Calculated properties

I6K2Sn [P4/mnc, no. 128] by DFT-PBE => volume 44.0 Å³ per atom
PbCdS2 [P3m1] by DFT-PBEsol => volume 29.1 Å³ per atom
AgGdPt2Zn2 [Imm2, no. 44], +1.2% equibiaxial strain in (001) by PET-OMat-S (machine-learned potential) => volume 17.8 Å³ per atom
Bi4AsO4I [C2/m], +2.25% uniaxial strain along [100] by PBEsol+D3(BJ) => volume 19.4 Å³ per atom